Calculated properties

## Ba2CoSi2O7 (space group P-421m)
r²SCAN+U results
averaged Ba self-IFC: 108 N/m
averaged Co self-IFC: 191 N/m
averaged Si self-IFC: 723 N/m
averaged O self-IFC: 276 N/m

## monoclinic bismuth diselenide (space group C2/m), negative charge carriers (e⁻)
r²SCAN + SOC results
remark: The undoped crystal's own electrons and holes change the coefficient by 10 μV/K or more up to 10¹⁹ per cm³ at 600 K and up to 10¹⁹ at 900 K, and the second set's often at heavier doping and lower temperature too. Those values hang on the gap, and on giving electrons and holes the same relaxation time. r2SCAN usually makes a gap too narrow. HSE06 gives these bands a gap of 0.45 eV
peak relaxation-time-normalized power factor at 300 K with S at least 100 μV K⁻¹ in absolute value: 2.7 ×10¹⁰ W/(m K² s)
peak relaxation-time-normalized power factor at 600 K with S at least 100 μV K⁻¹ in absolute value: 9.3 ×10¹⁰ W/(m K² s)

## cubic intermetallic TiFeRhAl (space group F-43m)
r²SCAN results
root-mean-square displacement of Ti along one axis at 298 K: 0.056 angstrom
root-mean-square displacement of Fe along one axis at 298 K: 0.057 angstrom
root-mean-square displacement of Rh along one axis at 298 K: 0.052 angstrom
root-mean-square displacement of Al along one axis at 298 K: 0.063 angstrom

## LaAuSb2 (space group P4/nmm)
HSE06 + SOC results
carrier concentration n = p in the undoped material at 300 K: 1e+21 cm⁻³
carrier concentration n = p in the undoped material at 600 K: 1.1e+21 cm⁻³
carrier concentration n = p in the undoped material at 900 K: 1.1e+21 cm⁻³

## trigonal Nb3TeI7 (space group P3m1)
HSE06 + SOC results
thermoelectric power of the undoped crystal at 600 K with density-of-states scattering: -298 uV/K
thermoelectric power of the undoped crystal at 900 K with density-of-states scattering: -301 uV/K

## chalcopyrite silver selenogallate (space group I-42d)
r²SCAN results
specific heat (300 K): 0.285 kJ/(kg K)

## monoclinic ordered In0.5Ga1.5O3 (space group Cm), valence-band holes
r²SCAN + SOC results
thermopower at 900 K for a doping level of 1e+18 cm⁻³: 816 uV/K
thermopower at 900 K for a doping level of 1e+19 cm⁻³: 617 uV/K
thermopower at 900 K for a doping level of 1e+20 cm⁻³: 419 uV/K
thermopower at 900 K for a doping level of 1e+21 cm⁻³: 224 uV/K

## monoclinic lithium niobium oxide (Li5NbO5) (space group C2/m), valence-band holes
HSE06 + SOC results
thermopower at 600 K for a doping level of 1e+18 cm⁻³: 802 uV/K
thermopower at 600 K for a doping level of 1e+19 cm⁻³: 604 uV/K
thermopower at 600 K for a doping level of 1e+20 cm⁻³: 406 uV/K
thermopower at 600 K for a doping level of 1e+21 cm⁻³: 214 uV/K

## cubic intermetallic HfSn (space group P213)
r²SCAN results
wavenumber shift per unit pressure of the highest-lying mode: 2.8 cm-1/GPa
Grueneisen coefficient of the highest-lying vibrational mode: 1.61
lowest Grüneisen parameter among modes from 50 cm-1 upward: 0.7
K_0: 109 GPa

## orthorhombic Ag3NbTe2Se2 (space group Cmm2), calculated at 300 K
r²SCAN+rVV10 results
percentage ratio of third-order to harmonic forces under classical thermal sampling: 21
100 × τ_4ph⁻¹/τ_total⁻¹ for heat-carrying modes: 30
coherence contribution to lattice thermal conductivity in percent: 2

## Sr6SnO8 (space group Fm-3m)
r²SCAN results
average linear thermal expansion coefficient at 300 K: 10.4 ppm/°C
mean coefficient of linear thermal expansion from 300 to 1000 K: 11.4 ppm/°C
α_L (full QHA, 300 K): 10.9 ppm/°C
average Gruneisen parameter at 300 K: 1.36
thermal pressure slope α_V·K_T at 300 K: 2.8 MPa/K
zero-point lattice expansion ΔV/V: 0.64 % of volume

## LaRhP (space group I41md)
r²SCAN results
percent a-axis strain at 1% volumetric strain: 0.39
percentage lattice strain Δc/c at 1% volume dilatation: 0.22

## cubic Si3As4 (space group P-43m)
r²SCAN + SOC results
remark: The undoped crystal's own electrons and holes change the coefficient by 10 μV/K or more up to 10¹⁸ per cm³ at 600 K and up to 10¹⁹ at 900 K, and the second set's often at heavier doping and lower temperature too. Those values hang on the gap, and on giving electrons and holes the same relaxation time. r2SCAN usually makes a gap too narrow. HSE06 gives these bands a gap of 0.92 eV
S (undoped, 600 K): -6 uV/K
S (undoped, 900 K): 1 uV/K

## ZrSi2-type hafnium disilicide, XPS Hf 4f7/2 signal
HSE06 results
electron binding energy with the Fermi level taken as zero: 14.67 eV

## kalsilite (KAlSiO4) (space group P63), electrons
r²SCAN + SOC results
thermopower at 300 K for a doping level of 1e+18 cm⁻³: -404 uV/K
thermopower at 300 K for a doping level of 1e+19 cm⁻³: -213 uV/K
thermopower at 300 K for a doping level of 1e+20 cm⁻³: -68 uV/K

## rhombohedral indium telluride (In7Te10) (space group R32)
r²SCAN+rVV10 results
remark: without LO-TO splitting
maximum zone-center phonon frequency (no LO-TO splitting): 198 cm^-1

## uklonskovite (NaMg(SO4)F·2H2O), negative charge carriers (e⁻)
HSE06 + SOC results
thermopower at 600 K for a doping level of 1e+18 cm⁻³: -499 uV/K
thermopower at 600 K for a doping level of 1e+19 cm⁻³: -303 uV/K
thermopower at 600 K for a doping level of 1e+20 cm⁻³: -128 uV/K

## monoclinic CaMg3Si4O12 (space group C2)
r²SCAN results
frequency of the most intense Raman mode: 666 cm^-1
percent area of the most intense Raman band: 19
differential Raman cross section per unit volume of the strongest line: 15 ×10⁻⁹ per cm per sr
combined scattering efficiency of all Raman-active modes: 79 ×10⁻⁹ per cm per sr
average high-frequency dielectric constant ε_∞: 2.78

## LaZnAsSe (space group R-3m), at 300 K
r²SCAN+rVV10 results
50% quantile of the κ_L-weighted phonon frequency distribution: 33 cm^-1
90% quantile of the κ_L-weighted phonon frequency distribution: 78 cm^-1

## tetragonal ytterbium nickel phosphide (YbNi2P2) (space group I4/mmm)
r²SCAN results
calculated fundamental gap including spin–orbit effects: 0.00 eV

## orthorhombic ordered Na0.5Li1.5Si3 (space group Pnma)
r²SCAN results
root-mean-square displacement of Na along one axis at 298 K: 0.142 angstrom
root-mean-square displacement of Li along one axis at 298 K: 0.144 angstrom
root-mean-square displacement of Si along one axis at 298 K: 0.088 angstrom

## monoclinic hafnium vanadium fluoride (HfV2F8) (space group C2/m), calculated at 300 K
r²SCAN+U results
phonon thermal conductivity: 4.9 W m⁻¹ K⁻¹
κ_L (isotopically pure): 4.9 W m⁻¹ K⁻¹
lattice thermal conductivity including grain-boundary scattering (100 nm grains): 3.7 W m⁻¹ K⁻¹
lattice component of thermal diffusivity: 1.9 mm²/s
C_V: 2.64 MJ/(m³ K)
anharmonic phonon linewidth as a percentage of phonon frequency (weighted by heat capacity): 2.8

## orthorhombic erbium gallium sulfide (Er3GaS6) (space group Cmc21)
r²SCAN results
root-mean-square displacement of Er along one axis at 298 K: 0.086 angstrom
root-mean-square displacement of Ga along one axis at 298 K: 0.089 angstrom
root-mean-square displacement of S along one axis at 298 K: 0.089 angstrom

## rhombohedral cesium lutetium chloride (Cs3Lu2Cl9) (space group R-3c)
r²SCAN+rVV10 results
298 K rms displacement ⟨u_c²⟩^(1/2) of cesium atoms: 0.172 angstrom
u_rms of Cs perpendicular to c at 298 K: 0.159 angstrom
298 K rms displacement ⟨u_c²⟩^(1/2) of lutetium atoms: 0.129 angstrom
u_rms of Lu perpendicular to c at 298 K: 0.124 angstrom
298 K rms displacement ⟨u_c²⟩^(1/2) of chlorine atoms: 0.159 angstrom
u_rms of Cl perpendicular to c at 298 K: 0.156 angstrom